First-principles data

Crystal & System & Functional & Remark & Arrhenius parameter E_a for the rate constant from the adsorbed state at 250 °C [eV] & log10 of the first-order rate constant for reaction of the adsorbed species, in s⁻¹, at 250 °C & log10(k_−1/s⁻¹) for the reverse step at 250 °C & log10 of the reactive sticking probability at 250 °C \\
\hline
Cl-terminated monoclinic HfO₂(1̄11) (2.3 terminal and 6.9 bridging Cl nm⁻²) & reaction Cl* + Hf(NEtMe)4 → NEtMe* + HfCl(NEtMe)3 (Hf(NEtMe)4 = tetrakis(ethylmethylamido)hafnium), supercell area 1.31 nm², p_gas = 10 Pa & transition-state theory on rev-vdW-DF2//r²SCAN+rVV10 & this method missed its lab check on sticking probabilities; includes the strain of a crowded layer & 1.61 & -5.9 & -4.5 & -19.2 \\